loellingite FeAs2(010)/β-TeO3(01-12) interface; r2SCAN+rVV10 with HSE06 band edges; valence offset (film less substrate) 2.01 eV; conduction offset (film less substrate) 0.18 eV
Pnna GeAsSe(001) on Pm-3m KHgF3(100); r2SCAN+rVV10 with HSE06 band edges; valence offset (film less substrate) -0.24 eV; conduction offset (film less substrate) -0.13 eV
SnSe(010) [Cmcm]/cubic TiNiSn(100) interface; r2SCAN+rVV10 with HSE06 band edges; valence offset (film less substrate) 0.21 eV; conduction offset (film less substrate) 0.10 eV
monoclinic Ta2O5(100)/hexagonal K3P(0001) interface; r2SCAN+rVV10 with HSE06 band edges; valence offset (film less substrate) -4.22 eV; conduction offset (film less substrate) -0.40 eV